Simulation summary

Task: estimate the r2SCAN result for intermetallic NiCu2Al (space group F-43m) (at 6 GPa).
Answer: lowest optical phonon at the zone centre (negative if imaginary) 192.3 cm⁻¹